scalar-relativistic Hartree-Fock predicts that an isolated pair of neutral N and Ne atoms (lowest electronic state found, head-on collision, by centre-of-mass energy) (remark: not checked against measurements) has a closest-approach distance at 1 eV of 1.915 Å, a closest-approach distance at 3 eV of 1.620 Å, a closest-approach distance at 10 eV of 1.167 Å, a closest-approach distance at 30 eV of 0.850 Å, a closest-approach distance at 100 eV of 0.614 Å and a closest-approach distance at 300 eV of 0.4366 Å.
scalar-relativistic r²SCAN predicts that an isolated pair of neutral Ir and Pb atoms (lowest electronic state found, head-on collision, by centre-of-mass energy) (remark: not checked against measurements) has a closest-approach distance at 300 eV of 1.049 Å, a closest-approach distance at 1000 eV of 0.797 Å and a closest-approach distance at 3000 eV of 0.599 Å.
scalar-relativistic ωB97M-V predicts that a neutral Li atom interacting with a neutral Xe atom in vacuum (collision: head-on, energy: CM frame, electronic state: lowest found) (remark: not checked against measurements) has a closest-approach distance at 1 eV of 2.174 Å, a closest-approach distance at 3 eV of 1.832 Å, a closest-approach distance at 10 eV of 1.475 Å, a closest-approach distance at 30 eV of 1.136 Å, a closest-approach distance at 100 eV of 0.795 Å and a closest-approach distance at 300 eV of 0.555 Å.
scalar-relativistic ωB97M-V predicts that an isolated pair of neutral B and La atoms (lowest electronic state found, head-on collision, by centre-of-mass energy) (remark: not checked against measurements) has a closest-approach distance at 1 eV of 1.598 Å, a closest-approach distance at 3 eV of 1.508 Å, a closest-approach distance at 10 eV of 1.330 Å, a closest-approach distance at 30 eV of 1.124 Å, a closest-approach distance at 100 eV of 0.865 Å and a closest-approach distance at 300 eV of 0.627 Å.
scalar-relativistic r²SCAN predicts that a neutral Ti atom interacting with a neutral Cu atom in vacuum (collision: head-on, energy: CM frame, electronic state: lowest found) (remark: not checked against measurements; r2SCAN's free Ti atom has a configuration that isn't the lowest in CCSD(T)) has a closest-approach distance at 1 eV of 1.719 Å, a closest-approach distance at 3 eV of 1.599 Å, a closest-approach distance at 10 eV of 1.391 Å, a closest-approach distance at 30 eV of 1.176 Å, a closest-approach distance at 100 eV of 0.931 Å and a closest-approach distance at 300 eV of 0.711 Å.
scalar-relativistic MP2 predicts that a neutral P atom interacting with a neutral Ar atom in vacuum (collision: head-on, energy: CM frame, electronic state: lowest found) (remark: not checked against measurements) has a closest-approach distance at 1000 eV of 0.4337 Å and a closest-approach distance at 3000 eV of 0.2696 Å.
scalar-relativistic r²SCAN predicts that a neutral Be atom interacting with a neutral Ga atom in vacuum (collision: head-on, energy: CM frame, electronic state: lowest found) (remark: not checked against measurements) has a closest-approach distance at 1 eV of 1.689 Å, a closest-approach distance at 3 eV of 1.508 Å, a closest-approach distance at 10 eV of 1.244 Å, a closest-approach distance at 30 eV of 0.961 Å, a closest-approach distance at 100 eV of 0.691 Å and a closest-approach distance at 300 eV of 0.4917 Å.
scalar-relativistic CCSD(T) predicts that an isolated pair of neutral Ne and Rh atoms (lowest electronic state found, head-on collision, by centre-of-mass energy) (remark: not checked against measurements) has a closest-approach distance at 1 eV of 2.019 Å, a closest-approach distance at 10 eV of 1.432 Å, a closest-approach distance at 30 eV of 1.191 Å, a closest-approach distance at 300 eV of 0.688 Å, a closest-approach distance at 1000 eV of 0.4816 Å and a closest-approach distance at 3000 eV of 0.3154 Å.
scalar-relativistic ωB97M-V predicts that a neutral Ne atom interacting with a neutral Y atom in vacuum (collision: head-on, energy: CM frame, electronic state: lowest found) (remark: not checked against measurements) has a closest-approach distance at 1000 eV of 0.4646 Å and a closest-approach distance at 3000 eV of 0.3032 Å.
scalar-relativistic PBE0 gives a neutral Na atom interacting with a neutral Re atom in vacuum (collision: head-on, energy: CM frame, electronic state: lowest found) (remark: not checked against measurements) a closest-approach distance at 300 eV of 0.745 Å, a closest-approach distance at 1000 eV of 0.530 Å and a closest-approach distance at 3000 eV of 0.3641 Å.
scalar-relativistic ωB97M-V gives an isolated pair of neutral C and Ga atoms (lowest electronic state found, head-on collision, by centre-of-mass energy) (remark: not checked against measurements) a closest-approach distance at 1 eV of 1.454 Å, a closest-approach distance at 3 eV of 1.371 Å, a closest-approach distance at 10 eV of 1.204 Å, a closest-approach distance at 30 eV of 0.994 Å, a closest-approach distance at 100 eV of 0.739 Å and a closest-approach distance at 300 eV of 0.541 Å.
scalar-relativistic MP2 predicts that an isolated pair of neutral B and Ta atoms (lowest electronic state found, head-on collision, by centre-of-mass energy) (remark: not checked against measurements; lacks spin-orbit coupling, which matters here; less sure, as one determinant describes the pair poorly) has a closest-approach distance at 1 eV of 1.459 Å, a closest-approach distance at 3 eV of 1.383 Å and a closest-approach distance at 10 eV of 1.242 Å.
scalar-relativistic PBE0 predicts that an isolated pair of neutral Ne and Rb atoms (lowest electronic state found, head-on collision, by centre-of-mass energy) (remark: not checked against measurements) has a closest-approach distance at 1 eV of 2.143 Å, a closest-approach distance at 3 eV of 1.858 Å, a closest-approach distance at 10 eV of 1.539 Å, a closest-approach distance at 30 eV of 1.225 Å, a closest-approach distance at 100 eV of 0.905 Å and a closest-approach distance at 300 eV of 0.681 Å.
scalar-relativistic CCSD(T) predicts that a neutral Fe atom interacting with a neutral Ta atom in vacuum (collision: head-on, energy: CM frame, electronic state: lowest found) (remark: not checked against measurements; lacks spin-orbit coupling, which matters here; less sure, as one determinant describes the pair poorly) has a closest-approach distance at 1 eV of 1.594 Å and a closest-approach distance at 3 eV of 1.525 Å.
scalar-relativistic PBE0 gives a neutral Si atom interacting with a neutral Ti atom in vacuum (collision: head-on, energy: CM frame, electronic state: lowest found) (remark: not checked against measurements) a closest-approach distance at 1000 eV of 0.4371 Å and a closest-approach distance at 3000 eV of 0.2837 Å.
scalar-relativistic LDA predicts that a neutral Hf atom interacting with a neutral Pt atom in vacuum (collision: head-on, energy: CM frame, electronic state: lowest found) (remark: not checked against measurements) has a closest-approach distance at 300 eV of 0.985 Å, a closest-approach distance at 1000 eV of 0.762 Å and a closest-approach distance at 3000 eV of 0.580 Å.